Computed values

compound; system; functional; remark; net spin magnetic moment in charge state +4 [μB]
O vacancy decorated with 2 H atoms in the interfacial region of orthorhombic Hf₀.₅Zr₀.₅O₂(100) on amorphous SiO₂; 5.7 Å into the amorphous SiO2 from interface 1; DFT-HSE06; "one site in one model; the passivant doesn't stay bonded at the defect"; 0.00